WSSe (P3m1), P3m1 ordering, 33% unlike pairs
functional: r²SCAN+D3(BJ)
E − E(P3m1 order, 13% unlike pairs): -0.119 meV/atom